Computed values

[DFT (r2SCAN)] As₅B₂Ga₂In (Imm2, No. 44): cell volume per atom = 19.7 Å³ per atom